First-principles data

## 180-degree domain wall lying in the (100) plane of tetragonal BaTiO3, -2.5% in-plane biaxial strain, polar axis out of plane
LDA on r2SCAN+rVV10 geometries results
remark: not checked against measurements; may not be converged with the cell's length
areal energy barrier for rigid domain-wall motion by one step: 149.0 mJ/m²

## free pair of neutral potassium and barium atoms, lowest electronic state obtained, classical binary collision, repulsive part of the potential only, potassium on barium at rest, incident energy in the lab frame
scalar-relativistic r2SCAN results
remark: not checked against measurements
−(1/N)(dE/dx)_n at E = 128 eV: 230 eV Å²
−(1/N)(dE/dx)_n at E = 385 eV: 398 eV Å²
−(1/N)(dE/dx)_n at E = 1285 eV: 649 eV Å²
−(1/N)(dE/dx)_n at E = 3854 eV: 960 eV Å²

## TiN (titanium mononitride) [Fm-3m], vacancy-assisted Zn migration, N sublattice, paired with V_N, rich limits at the elemental references or the onset of spontaneous vacancy formation, other compounds not considered
RPBE on r2SCAN geometries results
remark: the same calculation in r2SCAN missed its lab check; diffusion in real samples may be far faster
diffusion activation energy at the equilibrium vacancy concentration under Ti-rich conditions: 2.47 eV
diffusion activation energy at the equilibrium vacancy concentration under N-rich conditions: 4.24 eV

## fivefold site on the (100) surface of ScF3, ligand transfer F* + BCl3 → Cl* + BFCl2, which hands Cl to a top Sc atom (originally bonded to 5 F), A = 1.62 nm² per surface cell
r2SCAN+rVV10 results
remark: this method missed its lab check on barriers; a higher saddle may lie on the way; a lower path may exist; the saddle covers only part of the step
reverse barrier from the adsorbed products: 0.83 eV